Simulation summary

BaPd$_{5}$Sb$_{4}$ in I$\bar{4}$, (310)-oriented surface
functional: r²SCAN
work function: 4.10 eV

AlB2-type scandium diboride in P6/mmm, (10$\bar{1}$1)-oriented surface
functional: r²SCAN
work function: 3.74 eV
expt.: ScB2 (P6/mmm): work function = 2.9 eV (298 K)

Ta$_{4}$O in P2/c, (12$\bar{1}$)-oriented surface
functional: PBEsol
work function: 4.46 eV

PaS in Fm-3m, (100) surface
functional: r²SCAN
work function: 2.64 eV

Sc$_{3}$SiTe$_{2}$ in C2/m, (10$\bar{1}$)-oriented surface
functional: r²SCAN
work function: 3.67 eV

PbIn$_{8}$O$_{8}$ in Fm$\bar{3}$m, (110)-oriented surface
functional: PBEsol
work function: 4.50 eV

Co$_{2}$NiB in Pnma, (201)-oriented surface
functional: r²SCAN
work function: 4.79 eV

MgPtGe in Pnma, (100) surface
functional: r²SCAN
work function: 3.59 eV